{"formula": "polar orthorhombic hafnia", "sg": "Pca21, orthorhombic", "case": "La–Y defect pair (La_Hf–Y_Hf), charge -1, spin 1/2, about C1 symmetry, nucleus: Hf with 7 O at 2.03 to 2.27 Å, 2.06 Å from the atom with the most spin", "xc": "HSE", "remark": "this charge is never the stable one; the electron may be partly the host's own; the isotropic part lacks core polarization", "¹⁷⁷Hf HFC principal value Aii (lowest in magnitude) [MHz]": -24.4, "¹⁷⁷Hf A-tensor eigenvalue of intermediate magnitude [MHz]": -25.3, "¹⁷⁷Hf principal hyperfine coupling constant (largest in magnitude) [MHz]": -27.1}